## Hf3RhC in Cmcm, no. 63
r²SCAN results
ε1 at 633 nm: -1.2
imaginary permittivity ε″ at 633 nm: 19

## Ba2Pt2InSn3 in Cm
r²SCAN results
ε1 at 633 nm: 1.7
imaginary permittivity ε″ at 633 nm: 14

## Sr2Pd3Bi4 in I4/mmm
r2SCAN+rVV10 results
ε1 at 633 nm: -6.1
imaginary permittivity ε″ at 633 nm: 9.4

## ScPtSn in P-62c, no. 190
r²SCAN results
ε1 at 633 nm: 9.4
imaginary permittivity ε″ at 633 nm: 22

## Ba5MgZn4 in P4/mmm, no. 123
r²SCAN results
ε1 at 633 nm: -3.1
imaginary permittivity ε″ at 633 nm: 13

## La3Rh2Ge3 in Cmcm
r²SCAN results
ε1 at 633 nm: 2.8
imaginary permittivity ε″ at 633 nm: 16

## BaBi3 in Pm-3m, no. 221
r2SCAN+rVV10 results
ε1 at 633 nm: -18
imaginary permittivity ε″ at 633 nm: 16

## La2PdCu2 in C2/m, no. 12
r²SCAN results
ε1 at 633 nm: -6.4
imaginary permittivity ε″ at 633 nm: 11

## Hf3CuAl3Ge2 in P-62m
r²SCAN results
ε1 at 633 nm: 8.2
imaginary permittivity ε″ at 633 nm: 25

## Rh6IrPd in P4/mmm, no. 123
r²SCAN results
ε1 at 633 nm: -37
imaginary permittivity ε″ at 633 nm: 31

## BaPd2BiSb in P21/m, no. 11
r2SCAN+rVV10 results
ε1 at 633 nm: -5.3
imaginary permittivity ε″ at 633 nm: 7.4

## CaHf5N6 in C2/m, no. 12
r²SCAN results
ε1 at 633 nm: -10
imaginary permittivity ε″ at 633 nm: 2.1

## Ba2CaAl2Ge2 in Immm, no. 71
r²SCAN results
ε1 at 633 nm: 9.9
imaginary permittivity ε″ at 633 nm: 18

## SrPt12B6 in R-3m
r²SCAN results
ε1 at 633 nm: 1.1
imaginary permittivity ε″ at 633 nm: 19

## Co3Ga in I4/mmm, no. 139
r²SCAN results
ε1 at 633 nm: -7.9
imaginary permittivity ε″ at 633 nm: 17

## La4Ir2Pd in C2/m, no. 12
r²SCAN results
ε1 at 633 nm: -0.64
imaginary permittivity ε″ at 633 nm: 12

## Ti2FeNi in Fm-3m
r²SCAN results
ε1 at 633 nm: 4.0
imaginary permittivity ε″ at 633 nm: 22

## Mg5Pt6Zn in Immm, no. 71
r²SCAN results
ε1 at 633 nm: -11
imaginary permittivity ε″ at 633 nm: 15

## Ti4Nb3Al9 in P4/mmm
r²SCAN results
ε1 at 633 nm: -1.9
imaginary permittivity ε″ at 633 nm: 20

## Ti2WIn in P4/mmm, no. 123
r²SCAN results
ε1 at 633 nm: 10
imaginary permittivity ε″ at 633 nm: 24

## BaLaSe2 in P63/mmc, no. 194
r2SCAN+rVV10 results
ε1 at 633 nm: 1.7
imaginary permittivity ε″ at 633 nm: 2.1

## YMg2Pt9 in P4/mmm, no. 123
r²SCAN results
ε1 at 633 nm: 2.4
imaginary permittivity ε″ at 633 nm: 23

## Ag2AuAsTe4 in P2/m, no. 10
r2SCAN+rVV10 results
ε1 at 633 nm: -8.6
imaginary permittivity ε″ at 633 nm: 38

## Ta2NiB2 in P4/mbm
r²SCAN results
ε1 at 633 nm: 7.2
imaginary permittivity ε″ at 633 nm: 19